First-principles data

Calculations on a C atom (in CH3AlCl; bonded to 3 H and Al) of reacted AlMe2Cl (split into CH3AlCl (on O) and CH3 (on Si)) on amorphous SiO2 with 4.1 F per nm² (coverage 0.69 per nm²) with r2SCAN+rVV10 (remark: one small patch, and a learned potential made the glass; the surface is metastable, as it has a lower form; other products may be lower) yield a bond length C-H of 1.09 Å, a bond length C-Al of 1.93 Å and a height above the adsorbate-free surface's top heavy atom of 0.8 Å.